Computed values

With DFT (LDA), we obtain for In3GaAsBi3 (R3m, #160) a calculated band gap of 0.0 eV.
With r²SCANh, we obtain for ordered In0.2Al0.8Sb0.8As0.2 (R3m, #160) a calculated band gap of 0.7 eV.
Calculations on α-lead(II) oxide (P4/nmm, #129) (+1.5% [001] uniaxial strain) with r²SCAN+rVV10 yield a calculated band gap of 1.5 eV. In the lab, unstrained PbO (α, P4/nmm) shows a band gap of 1.96 eV (direct).
With HSE06+D3, we obtain for Bi4As2Se3 (P-3m1) (-3% uniaxial strain along [1-100]) a calculated band gap of 0.7 eV.
Calculations on V4CN3 (Cmm2) with rev-vdW-DF2 yield a calculated band gap of 0.0 eV.
With DFT (r2SCAN), we obtain for ordered Sc0.25In0.25Al0.5N (P-4m2, #115) (under biaxial strain of -2.4% in the (100) plane) a calculated band gap of 2.4 eV.
Calculations on GeSi2 (Imma, #74) (under biaxial strain of -1% in the (001) plane) with HLE17 yield a calculated band gap of 1.2 eV.
Calculations on Ni4AgNb (F-43m, #216) with DFT (PBEsol) yield a calculated band gap of 0.0 eV.
Calculations on K3LuTa2O8 (P-3m1) with DFT (LDA) yield a calculated band gap of 4.1 eV.
Calculations on ordered Rb0.25K0.75NaS (I4mm, #107) with DSH yield a calculated band gap of 4.8 eV.
Calculations on Ag2MgGeO4 (I-4, #82) with TASK yield a calculated band gap of 1.6 eV.
Calculations on SnTi3H (Pm-3m, #221) with DFT (LDA) yield a calculated band gap of 0.0 eV.
Calculations on ordered BaScAs0.5P0.5 (Imma, #74) with HISS yield a calculated band gap of 0.0 eV.
Calculations on In2Pd3Ni (P-3m1, #164) (with the lattice vectors of NiCu3In2) with hybrid DFT (HSE06) yield a calculated band gap of 0.0 eV.
Calculations on PbRhHfLi (F-43m, #216) with hybrid DFT (HSE06) yield a calculated band gap of 1.6 eV.
Calculations on CuIr (P4/nmm, #129) with TM yield a calculated band gap of 0.0 eV.